DFT results

amorphous form of InGaZnO4, O atom (bonded to 1 In, 1 Ga and 1 Zn; 2.82 Å from the defect) at an O vacancy (charge 0; the missing O was bonded to 2 In and 1 Zn; nearest metals In at 1.8 Å, In at 1.8 Å, Zn at 2.9 Å, Zn at 3.4 Å and Ga at 3.6 Å) by LAK on r²SCAN geometries (remark: such values missed their lab check; a learned potential made the glass) -> ¹⁷O quadrupolar coupling constant C_Q 3.69 MHz